{"formula": "BiScSe3", "sg": "Pnma", "case": "neutral Bi vacancy, Bi-rich", "xc": "r2SCAN+rVV10", "E_f [eV]": 2.91}